DFT results

When the reaction of adsorbed Al(CH3)2Cl with adsorbed Ti(CH3)Cl3 to give adsorbed Al(CH3)2Cl2 and adsorbed Ti(CH3)Cl2 on Al-terminated γ-TiAl(110) is calculated with rev-vdW-DF2 (remark: the saddle is only one stage's, and another may be higher; DFT didn't follow the whole path), the transition-state Ti–Cl bond length for the bond being broken is 3.28 Å, the r(Al···Cl) of the newly forming bond in the transition structure is 2.34 Å, the modulus of the imaginary harmonic frequency of the transition structure on a rigid slab is 45 cm^-1, the transition-state net Bader charge of the adsorbate is -1.89 e and the ΔZPE‡ (forward) is -0.01 eV.
When Ti(NH3)Cl2(a) → Ti(NH3)Cl(a) + Cl(a) on TiN(100)-N/Ti is calculated with rev-vdW-DF2, the transition-state Ti–Cl bond length for the bond being broken is 3.35 Å, the modulus of the imaginary harmonic frequency of the transition structure on a rigid slab is 49 cm^-1, the transition-state net Bader charge of the adsorbate is -0.03 e and the ΔZPE‡ (forward) is -0.02 eV.
We ran rev-vdW-DF2 on the reaction TiCl4* + SiH3* → TiCl3* + SiH3Cl* on Si-terminated C49-TiSi2(021) (axes a < c < b) (remark: DFT didn't follow the whole path) and found that its transition-state Ti–Cl bond length for the bond being broken is 3.15 Å, its r(Cl···Si) of the newly forming bond in the transition structure is 2.24 Å, its modulus of the imaginary harmonic frequency of the transition structure on a rigid slab is 67 cm^-1, its transition-state net Bader charge of the adsorbate is -0.52 e and its ΔZPE‡ (forward) is -0.03 eV.
When the Langmuir–Hinshelwood step Al(CH3)2* + Ti(N(CH3)2)2Cl2* → Al(CH3)2Cl* + Ti(N(CH3)2)2Cl* on the Al-terminated Al3Ti(110) facet is calculated with rev-vdW-DF2 (remark: further bonds break past the saddle), the transition-state Ti–Cl bond length for the bond being broken is 3.63 Å, the r(Cl···Al) of the newly forming bond in the transition structure is 2.46 Å, the modulus of the imaginary harmonic frequency of the transition structure on a rigid slab is 65 cm^-1, the transition-state net Bader charge of the adsorbate is -1.72 e and the ΔZPE‡ (forward) is -0.02 eV.